DFT results

isolated neutral Li–Zr atom pair, lowest potential curve found, separated-atom asymptote set to zero | scalar-relativistic r2SCAN (remark: not checked against measurements; r2SCAN's free Zr atom has a configuration that isn't the lowest in CCSD(T)) | interaction energy ΔE_int at 0.6 Å 175.5 eV | interaction energy ΔE_int at 0.7 Å 109.3 eV | interaction energy ΔE_int at 0.8 Å 70.75 eV | interaction energy ΔE_int at 0.9 Å 46.47 eV | interaction energy ΔE_int at 1 Å 30.56 eV | interaction energy ΔE_int at 1.1 Å 20.08 eV
isolated neutral He–Sc atom pair, lowest potential curve found, separated-atom asymptote set to zero | scalar-relativistic r2SCAN (remark: not checked against measurements) | interaction energy ΔE_int at 0.25 Å 699.7 eV | interaction energy ΔE_int at 0.3 Å 479.2 eV | interaction energy ΔE_int at 0.35 Å 335.7 eV | interaction energy ΔE_int at 0.4 Å 240.2 eV | interaction energy ΔE_int at 0.45 Å 175.7 eV | interaction energy ΔE_int at 0.5 Å 131.5 eV
an isolated pair of neutral Mn and Au atoms, lowest electronic state found, relative to the separate atoms | scalar-relativistic LDA (remark: not checked against measurements) | interaction energy ΔE_int at 2.2 Å -2.823 eV
isolated neutral Al–Cd atom pair, lowest potential curve found, separated-atom asymptote set to zero | scalar-relativistic MP2 (remark: not checked against measurements) | interaction energy ΔE_int at 0.2 Å 11146.3 eV | interaction energy ΔE_int at 0.25 Å 6849.6 eV | interaction energy ΔE_int at 0.3 Å 4530.5 eV | interaction energy ΔE_int at 0.35 Å 3161.6 eV | interaction energy ΔE_int at 0.4 Å 2244.0 eV | interaction energy ΔE_int at 0.45 Å 1610.1 eV
isolated neutral Ga–Pt atom pair, lowest potential curve found, separated-atom asymptote set to zero | scalar-relativistic PBE0 (remark: not checked against measurements) | interaction energy ΔE_int at 0.8 Å 487.2 eV | interaction energy ΔE_int at 0.9 Å 297.0 eV
isolated neutral Cl–Sn atom pair, lowest potential curve found, separated-atom asymptote set to zero | scalar-relativistic ωB97M-V (remark: not checked against measurements) | interaction energy ΔE_int at 0.6 Å 913.5 eV | interaction energy ΔE_int at 0.7 Å 543.4 eV | interaction energy ΔE_int at 0.8 Å 329.0 eV | interaction energy ΔE_int at 0.9 Å 207.8 eV | interaction energy ΔE_int at 1 Å 136.3 eV | interaction energy ΔE_int at 1.1 Å 91.39 eV
isolated neutral Cr–Ir atom pair, lowest potential curve found, separated-atom asymptote set to zero | scalar-relativistic CCSD(T) (remark: not checked against measurements; lacks spin-orbit coupling, which matters here) | interaction energy ΔE_int at 1 Å 135.2 eV | interaction energy ΔE_int at 1.1 Å 79.99 eV | interaction energy ΔE_int at 1.2 Å 46.17 eV | interaction energy ΔE_int at 1.3 Å 25.69 eV | interaction energy ΔE_int at 1.4 Å 13.42 eV | interaction energy ΔE_int at 1.5 Å 6.221 eV
an isolated pair of neutral Zr and Rh atoms, lowest electronic state found, relative to the separate atoms | scalar-relativistic Hartree-Fock (remark: not checked against measurements) | interaction energy ΔE_int at 0.7 Å 885.3 eV | interaction energy ΔE_int at 0.8 Å 528.8 eV | interaction energy ΔE_int at 0.9 Å 311.7 eV | interaction energy ΔE_int at 1 Å 185.6 eV | interaction energy ΔE_int at 1.1 Å 111.9 eV | interaction energy ΔE_int at 1.2 Å 67.88 eV
an isolated pair of neutral Y and Ba atoms, lowest electronic state found, relative to the separate atoms | scalar-relativistic Hartree-Fock (remark: not checked against measurements) | interaction energy ΔE_int at 1.4 Å 69.39 eV | interaction energy ΔE_int at 1.5 Å 49.60 eV | interaction energy ΔE_int at 1.6 Å 35.78 eV | interaction energy ΔE_int at 1.8 Å 18.56 eV | interaction energy ΔE_int at 2 Å 9.765 eV | interaction energy ΔE_int at 2.2 Å 5.136 eV
isolated neutral B–Na atom pair, lowest potential curve found, separated-atom asymptote set to zero | scalar-relativistic LDA (remark: not checked against measurements) | interaction energy ΔE_int at 0.05 Å 11363.3 eV | interaction energy ΔE_int at 0.07 Å 7276.4 eV | interaction energy ΔE_int at 0.1 Å 4356.4 eV | interaction energy ΔE_int at 0.125 Å 3065.4 eV | interaction energy ΔE_int at 0.15 Å 2253.3 eV | interaction energy ΔE_int at 0.2 Å 1339.9 eV
isolated neutral H–In atom pair, lowest potential curve found, separated-atom asymptote set to zero | scalar-relativistic MP2 (remark: not checked against measurements) | interaction energy ΔE_int at 0.6 Å 64.40 eV | interaction energy ΔE_int at 0.7 Å 38.66 eV | interaction energy ΔE_int at 0.8 Å 23.78 eV | interaction energy ΔE_int at 0.9 Å 14.45 eV | interaction energy ΔE_int at 1 Å 8.378 eV | interaction energy ΔE_int at 1.1 Å 4.360 eV
isolated neutral Ru–Ba atom pair, lowest potential curve found, separated-atom asymptote set to zero | scalar-relativistic LDA (remark: not checked against measurements) | interaction energy ΔE_int at 1.4 Å 34.50 eV | interaction energy ΔE_int at 1.5 Å 18.99 eV | interaction energy ΔE_int at 1.6 Å 9.166 eV | interaction energy ΔE_int at 1.8 Å -0.678 eV | interaction energy ΔE_int at 2 Å -3.804 eV | interaction energy ΔE_int at 2.2 Å -4.213 eV
isolated neutral Cl–Br atom pair, lowest potential curve found, separated-atom asymptote set to zero | scalar-relativistic ωB97M-V (remark: not checked against measurements) | interaction energy ΔE_int at 0.5 Å 1171.6 eV | interaction energy ΔE_int at 0.6 Å 651.1 eV | interaction energy ΔE_int at 0.7 Å 395.7 eV | interaction energy ΔE_int at 0.8 Å 256.7 eV | interaction energy ΔE_int at 0.9 Å 170.3 eV | interaction energy ΔE_int at 1 Å 112.5 eV
isolated neutral Ba–Au atom pair, lowest potential curve found, separated-atom asymptote set to zero | scalar-relativistic LDA (remark: not checked against measurements) | interaction energy ΔE_int at 0.9 Å 555.6 eV | interaction energy ΔE_int at 1 Å 346.4 eV | interaction energy ΔE_int at 1.1 Å 217.5 eV | interaction energy ΔE_int at 1.2 Å 137.9 eV | interaction energy ΔE_int at 1.3 Å 88.11 eV | interaction energy ΔE_int at 1.4 Å 56.44 eV
isolated neutral Si–Zn atom pair, lowest potential curve found, separated-atom asymptote set to zero | scalar-relativistic ωB97M-V (remark: not checked against measurements) | interaction energy ΔE_int at 1.8 Å 1.412 eV | interaction energy ΔE_int at 2 Å -0.052 eV | interaction energy ΔE_int at 2.2 Å -0.591 eV
isolated neutral O–Re atom pair, lowest potential curve found, separated-atom asymptote set to zero | scalar-relativistic ωB97M-V (remark: not checked against measurements; lacks spin-orbit coupling, which matters here) | interaction energy ΔE_int at 1.4 Å -2.135 eV | interaction energy ΔE_int at 1.5 Å -4.099 eV
isolated neutral Ca–Mo atom pair, lowest potential curve found, separated-atom asymptote set to zero | scalar-relativistic CCSD(T) (remark: not checked against measurements) | interaction energy ΔE_int at 0.35 Å 4068.1 eV | interaction energy ΔE_int at 0.4 Å 2811.5 eV | interaction energy ΔE_int at 0.45 Å 2013.8 eV | interaction energy ΔE_int at 0.5 Å 1486.4 eV | interaction energy ΔE_int at 0.6 Å 858.7 eV | interaction energy ΔE_int at 0.7 Å 520.0 eV
isolated neutral P–Rh atom pair, lowest potential curve found, separated-atom asymptote set to zero | scalar-relativistic LDA (remark: not checked against measurements) | interaction energy ΔE_int at 0.5 Å 1239.1 eV | interaction energy ΔE_int at 0.6 Å 706.3 eV | interaction energy ΔE_int at 0.7 Å 427.6 eV | interaction energy ΔE_int at 0.8 Å 264.3 eV | interaction energy ΔE_int at 0.9 Å 159.8 eV | interaction energy ΔE_int at 1 Å 94.76 eV
isolated neutral Ti–Xe atom pair, lowest potential curve found, separated-atom asymptote set to zero | scalar-relativistic CCSD(T) (remark: not checked against measurements) | interaction energy ΔE_int at 0.4 Å 3650.0 eV | interaction energy ΔE_int at 0.45 Å 2663.0 eV | interaction energy ΔE_int at 0.5 Å 1969.2 eV | interaction energy ΔE_int at 0.6 Å 1091.9 eV | interaction energy ΔE_int at 0.7 Å 649.6 eV | interaction energy ΔE_int at 0.8 Å 415.7 eV
isolated neutral V–Hg atom pair, lowest potential curve found, separated-atom asymptote set to zero | scalar-relativistic MP2 (remark: not checked against measurements) | interaction energy ΔE_int at 1 Å 170.7 eV | interaction energy ΔE_int at 1.1 Å 110.3 eV | interaction energy ΔE_int at 1.2 Å 72.49 eV | interaction energy ΔE_int at 1.3 Å 48.47 eV | interaction energy ΔE_int at 1.4 Å 32.54 eV | interaction energy ΔE_int at 1.5 Å 22.28 eV
isolated neutral Li–Pd atom pair, lowest potential curve found, separated-atom asymptote set to zero | scalar-relativistic MP2 (remark: not checked against measurements) | interaction energy ΔE_int at 0.35 Å 818.3 eV | interaction energy ΔE_int at 0.4 Å 572.6 eV | interaction energy ΔE_int at 0.45 Å 409.8 eV | interaction energy ΔE_int at 0.5 Å 299.9 eV | interaction energy ΔE_int at 0.6 Å 170.6 eV | interaction energy ΔE_int at 0.7 Å 102.3 eV
isolated neutral Pd–Ag atom pair, lowest potential curve found, separated-atom asymptote set to zero | scalar-relativistic Hartree-Fock (remark: not checked against measurements) | interaction energy ΔE_int at 0.8 Å 588.5 eV | interaction energy ΔE_int at 0.9 Å 358.9 eV | interaction energy ΔE_int at 1 Å 229.4 eV | interaction energy ΔE_int at 1.1 Å 148.9 eV | interaction energy ΔE_int at 1.2 Å 99.04 eV | interaction energy ΔE_int at 1.3 Å 65.54 eV
an isolated pair of neutral N and I atoms, lowest electronic state found, relative to the separate atoms | scalar-relativistic PBE0 (remark: not checked against measurements) | interaction energy ΔE_int at 0.5 Å 779.0 eV | interaction energy ΔE_int at 0.6 Å 443.5 eV | interaction energy ΔE_int at 0.7 Å 266.3 eV | interaction energy ΔE_int at 0.8 Å 168.6 eV | interaction energy ΔE_int at 0.9 Å 109.7 eV | interaction energy ΔE_int at 1 Å 69.13 eV
isolated neutral Cl–Ag atom pair, lowest potential curve found, separated-atom asymptote set to zero | scalar-relativistic PBE0 (remark: not checked against measurements) | interaction energy ΔE_int at 1.2 Å 44.39 eV | interaction energy ΔE_int at 1.3 Å 28.08 eV | interaction energy ΔE_int at 1.4 Å 17.24 eV | interaction energy ΔE_int at 1.5 Å 9.946 eV | interaction energy ΔE_int at 1.6 Å 5.059 eV | interaction energy ΔE_int at 1.8 Å -0.293 eV
an isolated pair of neutral F and Zr atoms, lowest electronic state found, relative to the separate atoms | scalar-relativistic r2SCAN (remark: not checked against measurements) | interaction energy ΔE_int at 0.15 Å 11792.1 eV | interaction energy ΔE_int at 0.2 Å 6926.7 eV | interaction energy ΔE_int at 0.25 Å 4357.7 eV | interaction energy ΔE_int at 0.3 Å 2852.2 eV | interaction energy ΔE_int at 0.35 Å 1939.0 eV | interaction energy ΔE_int at 0.4 Å 1367.7 eV
isolated neutral Cu–Ru atom pair, lowest potential curve found, separated-atom asymptote set to zero | scalar-relativistic ωB97M-V (remark: not checked against measurements) | interaction energy ΔE_int at 0.3 Å 8116.4 eV | interaction energy ΔE_int at 0.35 Å 5455.3 eV | interaction energy ΔE_int at 0.4 Å 3775.1 eV | interaction energy ΔE_int at 0.45 Å 2699.1 eV | interaction energy ΔE_int at 0.5 Å 1984.2 eV | interaction energy ΔE_int at 0.6 Å 1043.5 eV
isolated neutral La–Ta atom pair, lowest potential curve found, separated-atom asymptote set to zero | scalar-relativistic MP2 (remark: not checked against measurements) | interaction energy ΔE_int at 0.4 Å 8666.6 eV | interaction energy ΔE_int at 0.7 Å 1337.0 eV | interaction energy ΔE_int at 0.8 Å 787.6 eV | interaction energy ΔE_int at 0.9 Å 483.1 eV | interaction energy ΔE_int at 1 Å 302.9 eV
isolated neutral O–K atom pair, lowest potential curve found, separated-atom asymptote set to zero | scalar-relativistic PBE0 (remark: not checked against measurements) | interaction energy ΔE_int at 1.4 Å 2.878 eV | interaction energy ΔE_int at 1.5 Å 1.024 eV | interaction energy ΔE_int at 1.6 Å -0.368 eV | interaction energy ΔE_int at 1.8 Å -2.039 eV
isolated neutral Rb–Bi atom pair, lowest potential curve found, separated-atom asymptote set to zero | scalar-relativistic Hartree-Fock (remark: not checked against measurements; lacks spin-orbit coupling, which matters here) | interaction energy ΔE_int at 3 Å 0.472 eV
isolated neutral Co–Ba atom pair, lowest potential curve found, separated-atom asymptote set to zero | scalar-relativistic ωB97M-V (remark: not checked against measurements) | interaction energy ΔE_int at 0.7 Å 688.0 eV | interaction energy ΔE_int at 0.8 Å 409.6 eV | interaction energy ΔE_int at 0.9 Å 243.2 eV | interaction energy ΔE_int at 1 Å 145.5 eV | interaction energy ΔE_int at 1.1 Å 88.29 eV | interaction energy ΔE_int at 1.2 Å 54.07 eV
isolated neutral Mg–La atom pair, lowest potential curve found, separated-atom asymptote set to zero | scalar-relativistic Hartree-Fock (remark: not checked against measurements) | interaction energy ΔE_int at 1.2 Å 66.37 eV | interaction energy ΔE_int at 1.3 Å 48.84 eV | interaction energy ΔE_int at 1.4 Å 35.37 eV | interaction energy ΔE_int at 1.5 Å 25.54 eV | interaction energy ΔE_int at 1.6 Å 18.50 eV | interaction energy ΔE_int at 1.8 Å 10.02 eV
isolated neutral As–Rb atom pair, lowest potential curve found, separated-atom asymptote set to zero | scalar-relativistic LDA (remark: not checked against measurements) | interaction energy ΔE_int at 0.3 Å 7859.6 eV | interaction energy ΔE_int at 0.35 Å 5289.8 eV | interaction energy ΔE_int at 0.4 Å 3688.2 eV | interaction energy ΔE_int at 0.45 Å 2626.9 eV | interaction energy ΔE_int at 0.5 Å 1933.2 eV | interaction energy ΔE_int at 0.6 Å 1086.3 eV